First-principles data

non-crystalline In–Ga–Zn oxide with [In]:[Ga]:[Zn] = 10:1:1, In atom (bonded to 5 O at 2.06 to 2.45 Å), defect-free, melt-quenched sample 6 / LAK on r²SCAN geometries (remark: such values missed their lab check, which had only other elements; a learned potential made the glass) / quadrupole coupling constant C_Q of ¹¹⁵In 149 MHz
non-crystalline In–Ga–Zn oxide with [In]:[Ga]:[Zn] = 3:1:1, In atom (bonded to 5 O; 3.57 Å from the defect) at interstitial H (charge -1; as H on metal; nearest metals Ga at 1.8 Å, In at 1.9 Å, Zn at 3.0 Å, In at 3.4 Å and In at 3.4 Å) / LAK on r²SCAN geometries (remark: such values missed their lab check, which had only other elements; a learned potential made the glass; usually not the lowest form at this charge) / quadrupole coupling constant C_Q of ¹¹⁵In -214 MHz
amorphous oxide of In and Zn in the atomic ratio 5:1, In atom (bonded to 6 O; 2.89 Å from the defect) at interstitial H (charge +1; as a hydroxyl; nearest metals In at 2.6 Å, In at 2.8 Å, In at 2.9 Å, In at 2.9 Å and In at 3.1 Å) / HSE06 on r²SCAN geometries (remark: such values missed their lab check, which had only other elements; a learned potential made the glass) / quadrupole coupling constant C_Q of ¹¹⁵In 214 MHz
non-crystalline In–Ga–Zn oxide with [In]:[Ga]:[Zn] = 3:2:1, In atom (bonded to 5 O; 3.35 Å from the defect) at interstitial H (charge -1; as H on metal; nearest metals Ga at 1.6 Å, In at 2.3 Å, Zn at 2.7 Å, In at 2.8 Å and In at 3.3 Å) / HSE06 on r²SCAN geometries (remark: such values missed their lab check, which had only other elements; a learned potential made the glass; usually not the lowest form at this charge) / quadrupole coupling constant C_Q of ¹¹⁵In 261 MHz
amorphous In-Ga oxide (In:Ga = 1:1), In atom (bonded to 6 O; 3.89 Å from the defect) at an O vacancy with one H 2.5 Å away (charge -1; as H on metal; the missing O was bonded to 3 In; the metals nearest to the vacant site are In at 1.6 Å, In at 1.9 Å, In at 2.2 Å, Ga at 3.2 Å and In at 3.5 Å) / r2SCAN meta-GGA (remark: such values missed their lab check, which had only other elements; a learned potential made the glass; metals trap two of the electrons, and in HSE06 such forms are almost never as stable as charge +1) / quadrupole coupling constant C_Q of ¹¹⁵In -172 MHz / ηQ 0.79
amorphous In-Ga oxide (In:Ga = 2:1), In atom (bonded to 6 O at 2.08 to 2.52 Å), defect-free, quenched sample 4 / LAK on r²SCAN geometries (remark: such values missed their lab check, which had only other elements; a learned potential made the glass) / quadrupole coupling constant C_Q of ¹¹⁵In 302 MHz
non-crystalline In–Ga–Zn oxide with [In]:[Ga]:[Zn] = 2:3:1, In atom (with a share of the trapped electrons; neighbours O at 2.12, 2.25, 2.26 and 2.37 Å; nearest metal Ga at 2.51 Å; 3.59 Å from the defect) at interstitial H (charge -1; as a hydroxyl; nearest metals Zn at 2.3 Å, Zn at 2.4 Å, In at 2.6 Å, Ga at 2.6 Å and Ga at 2.7 Å) / HSE06 on r²SCAN geometries (remark: such values missed their lab check, which had only other elements; a learned potential made the glass; metals trap two of the electrons, and in HSE06 such forms are almost never as stable as charge +1; includes a lasting rearrangement of the glass) / quadrupole coupling constant C_Q of ¹¹⁵In -532 MHz / ηQ 0.67
amorphous oxide of In and Ga in the atomic ratio 3:1, In atom (bonded to 6 O; 3.90 Å from the defect) at an O vacancy holding one H (charge +1; as H on metal; the missing O was bonded to 4 In; nearest metals In at 1.9 Å, In at 2.3 Å, In at 2.6 Å, In at 2.8 Å and In at 3.3 Å) / r2SCAN meta-GGA (remark: such values missed their lab check, which had only other elements; a learned potential made the glass) / quadrupole coupling constant C_Q of ¹¹⁵In -294 MHz / ηQ 0.54
amorphous oxide of In and Zn in the atomic ratio 1:1, In atom (bonded to 5 O and 1 H; to 5 O without the defect; 2.08 Å from the defect) at an O vacancy with one H 3.4 Å away (charge -1; as H on metal; the missing O was bonded to 3 In and 1 Zn; the metals nearest to the vacant site are Zn at 1.6 Å, In at 1.9 Å, In at 1.9 Å, In at 2.8 Å and In at 3.4 Å) / LAK on r²SCAN geometries (remark: such values missed their lab check, which had only other elements; a learned potential made the glass; it may ionize in a larger cell; metals trap two of the electrons, and in HSE06 such forms are almost never as stable as charge +1) / quadrupole coupling constant C_Q of ¹¹⁵In -146 MHz
amorphous In-Ga-Zn oxide (In:Ga:Zn = 4:1:1), In atom (bonded to 6 O; 3.52 Å from the defect) at an O vacancy with one H 3.2 Å away (charge -1; as H on metal; the missing O was bonded to 2 In, 1 Ga and 1 Zn; the metals nearest to the vacant site are Ga at 1.5 Å, In at 1.9 Å, In at 2.1 Å, Ga at 3.7 Å and In at 3.8 Å) / r2SCAN meta-GGA (remark: such values missed their lab check, which had only other elements; a learned potential made the glass; it may ionize in a larger cell; metals trap two of the electrons, and in HSE06 such forms are almost never as stable as charge +1; includes a lasting rearrangement of the glass) / quadrupole coupling constant C_Q of ¹¹⁵In 96 MHz / ηQ 0.42
non-crystalline In–Ga–Zn oxide with [In]:[Ga]:[Zn] = 1:4:1, In atom (bonded to 6 O; 2.67 Å from the defect) at interstitial H (charge +1; as a hydroxyl; nearest metals Zn at 2.4 Å, Ga at 2.6 Å, In at 2.7 Å, Ga at 2.9 Å and Ga at 3.3 Å) / r2SCAN meta-GGA (remark: such values missed their lab check, which had only other elements; a learned potential made the glass) / quadrupole coupling constant C_Q of ¹¹⁵In -65 MHz / ηQ 0.48
amorphous In-Ga oxide (In:Ga = 1:2), In atom (bonded to 6 O; 3.62 Å from the defect) at an O vacancy with one H 2.7 Å away (charge -1; as H on metal; the missing O was bonded to 1 In and 2 Ga; the metals nearest to the vacant site are Ga at 0.8 Å, In at 2.3 Å, Ga at 2.8 Å, Ga at 3.2 Å and Ga at 3.5 Å) / LAK on r²SCAN geometries (remark: such values missed their lab check, which had only other elements; a learned potential made the glass; metals trap two of the electrons, and in HSE06 such forms are almost never as stable as charge +1) / quadrupole coupling constant C_Q of ¹¹⁵In 139 MHz
amorphous In-Zn oxide (In:Zn = 2:1), In atom (bonded to 6 O at 2.08 to 2.40 Å), defect-free, quenched sample 3 / LAK on r²SCAN geometries (remark: such values missed their lab check, which had only other elements; a learned potential made the glass) / quadrupole coupling constant C_Q of ¹¹⁵In -138 MHz
amorphous In-Ga-Zn oxide (In:Ga:Zn = 5:1:3), In atom (bonded to 5 O; 3.84 Å from the defect) at interstitial H (charge -1; as H on metal; nearest metals Zn at 1.7 Å, Zn at 1.9 Å, In at 2.3 Å, Ga at 2.4 Å and Zn at 3.1 Å) / HSE06 on r²SCAN geometries (remark: such values missed their lab check, which had only other elements; a learned potential made the glass; usually not the lowest form at this charge) / quadrupole coupling constant C_Q of ¹¹⁵In 317 MHz
non-crystalline In–Ga–Zn oxide with [In]:[Ga]:[Zn] = 5:1:6, In atom (bonded to 5 O; to 6 O without the defect; 3.44 Å from the defect) at an O vacancy with one H 2.0 Å away (charge -1; as H on metal; the missing O was bonded to 1 In, 1 Ga and 1 Zn; the metals nearest to the vacant site are Zn at 1.6 Å, Ga at 1.7 Å, In at 2.3 Å, Zn at 3.4 Å and In at 3.4 Å) / HSE06 on r²SCAN geometries (remark: such values missed their lab check, which had only other elements; a learned potential made the glass; it may ionize in a larger cell; metals trap two of the electrons, and in HSE06 such forms are almost never as stable as charge +1) / quadrupole coupling constant C_Q of ¹¹⁵In -280 MHz
amorphous oxide of In and Zn in the atomic ratio 1:2, In atom (bonded to 5 O at 2.07 to 2.20 Å), defect-free, melt-quenched sample 4 / LAK on r²SCAN geometries (remark: such values missed their lab check, which had only other elements; a learned potential made the glass) / quadrupole coupling constant C_Q of ¹¹⁵In -209 MHz
amorphous In-Ga-Zn oxide (In:Ga:Zn = 2:1:2), In atom (bonded to 5 O; 2.73 Å from the defect) at interstitial H (charge +1; as a hydroxyl; nearest metals Zn at 2.5 Å, Ga at 2.5 Å, Zn at 2.5 Å, In at 2.7 Å and In at 2.7 Å) / HSE06 on r²SCAN geometries (remark: such values missed their lab check, which had only other elements; a learned potential made the glass; includes a lasting rearrangement of the glass) / quadrupole coupling constant C_Q of ¹¹⁵In 153 MHz
a-InGaZnO₄ obtained at a quenching rate of 3 K ps⁻¹, In atom (bonded to 6 O; 2.61 Å from the defect) at interstitial H (charge -1; as a hydroxyl; nearest metals Zn at 2.5 Å, In at 2.6 Å, In at 2.7 Å, In at 2.7 Å and In at 2.7 Å) / HSE06 on r²SCAN geometries (remark: such values missed their lab check, which had only other elements; a learned potential made the glass; metals trap two of the electrons, and in HSE06 such forms are almost never as stable as charge +1; includes a lasting rearrangement of the glass; the sign means little, as η is near 1) / quadrupole coupling constant C_Q of ¹¹⁵In -168 MHz
amorphous In-Zn oxide (In:Zn = 1:5), In atom (bonded to 5 O at 2.10 to 2.21 Å), defect-free, quenched sample 4 / r²SCAN with semicore states (remark: such values missed their lab check, which had only other elements; a learned potential made the glass) / quadrupole coupling constant C_Q of ¹¹⁵In 298 MHz
amorphous oxide of In and Ga in the atomic ratio 1:5, In atom (bonded to 5 O and 1 H; to 6 O without the defect; 1.93 Å from the defect) at an O vacancy holding two H (charge 0; as two H on metals; the missing O was bonded to 1 In and 2 Ga; nearest metals Ga at 1.6 Å, Ga at 2.1 Å, In at 2.4 Å, Ga at 3.2 Å and Ga at 3.6 Å) / LAK on r²SCAN geometries (remark: such values missed their lab check, which had only other elements; a learned potential made the glass; the sign means little, as η is near 1) / quadrupole coupling constant C_Q of ¹¹⁵In -200 MHz
a-In₂O₃, In atom (bonded to 6 O at 2.01 to 2.48 Å), defect-free, melt-quenched sample 7 / r²SCAN with semicore states (remark: such values missed their lab check, which had only other elements; a learned potential made the glass) / quadrupole coupling constant C_Q of ¹¹⁵In -209 MHz
non-crystalline In–Ga–Zn oxide with [In]:[Ga]:[Zn] = 1:1:2, In atom (bonded to 4 O; to 5 O without the defect; 3.94 Å from the defect) at an O vacancy with one H 2.2 Å away (charge -1; as H on metal; the missing O was bonded to 2 Ga and 1 Zn; the metals nearest to the vacant site are Ga at 1.6 Å, Zn at 1.7 Å, Ga at 2.7 Å, Zn at 3.1 Å and Zn at 3.2 Å) / LAK on r²SCAN geometries (remark: such values missed their lab check, which had only other elements; a learned potential made the glass; metals trap two of the electrons, and in HSE06 such forms are almost never as stable as charge +1; includes a lasting rearrangement of the glass) / quadrupole coupling constant C_Q of ¹¹⁵In -313 MHz
non-crystalline In–Ga–Zn oxide with [In]:[Ga]:[Zn] = 3:1:2, In atom (bonded to 5 O; to 6 O without the defect; 2.42 Å from the defect) at an O vacancy (charge +2; the missing O was bonded to 2 In and 1 Zn; nearest metals Zn at 2.2 Å, In at 2.3 Å, In at 2.4 Å, Zn at 2.7 Å and In at 3.0 Å) / r2SCAN meta-GGA (remark: such values missed their lab check, which had only other elements; a learned potential made the glass; includes a lasting rearrangement of the glass) / quadrupole coupling constant C_Q of ¹¹⁵In 242 MHz / ηQ 0.47